Computed values

DFT (PBEsol) gives InGaTeS5 [P1] (remark: doubtful: it relaxed to a cell whose proportions differ from the given one's by over 8%) a static dielectric constant of 15.5.
DFT (LDA) predicts that BTaO4 [F-43m] has a static dielectric constant of 4.7.